Computed values

According to PBEsol+SOC, a Pt-for-Ag substitution (4-fold site) in monoclinic Ag2SiS3 (P2_1/c) (substitution level 1/8) (remark: doubtful: the moment doesn't fit the electron count, so bands are partly filled on this k-mesh) has a net spin magnetic moment per cell of 0.830 Bohr magnetons, a highest spin magnetic moment among all atomic sites of 0.282 Bohr magnetons and a maximum absolute m_orb over all atomic sites of 0.144 Bohr magnetons.
According to r2SCAN, a neutral Co vacancy (next to 10 Co and 2 Ni) in Co5Ni (P-62m) (36-atom cell, Ni-rich) (remark: doubtful: it includes the strain energy of another functional's geometry) has a formation energy of 1.7 eV.
According to r2SCAN+SOC, the (11-20) face of trigonal TaVN (P3m1) (7.5 Å thin film) has an average DOS within approximately ±0.2 eV of the Fermi level of 0.719 states/eV per atom.
At the r2SCAN level, the (110) face of cubic Cs2KIrH6 (Fm-3m) (12.4 Å thin film) shows a valence band maximum below the vacuum level of 3.4 eV.
At the LDA level, the (110) face of orthorhombic Cs2Rh2NiS4 (Fmmm) (7.6 Å thin film) (remark: doubtful: it includes the strain energy of another functional's geometry) shows a surface formation energy of 1.0 J m-2.
At the r2SCAN level, a P-for-C substitution (site 2 of 4) in monoclinic Hf5Ti2C7 (C2/m) (substitution level 1/21) shows a substitution energy of 0.7 eV.
According to HLE17, a sheet of monoclinic SnPt3S8 (P2/m) (3 monolayers) has a computed minimum direct band gap of 1.657 eV.
According to WC, a neutral missing Cu atom (next to 5 Ag and 7 Cu) in triclinic Ag3Cu4 (P1) (35-site supercell) has an average DOS within approximately ±0.4 eV of the Fermi level of 0.288 states/eV per atom.